## Ti_Se in free-standing monolayer 2H-WSe2
HSE06 hybrid DFT results
remark: a lower bound, as the guest's own compounds aren't counted; not checked against measurements
formation enthalpy of the neutral defect, ΔH_f(q = 0), W-rich, Ti chemical potential set by hcp Ti: 1.75 eV
formation enthalpy of the neutral defect, ΔH_f(q = 0), Se-rich, Ti chemical potential set by hcp Ti: 2.72 eV

## interstitial Cr inside the layer in free-standing monolayer 2H-WS2
HSE06 hybrid DFT results
remark: the same atoms are lower as another defect; a hybrid suits the metal reservoir poorly; not checked against measurements
neutral defect formation energy referenced to bcc Cr: 5.36 eV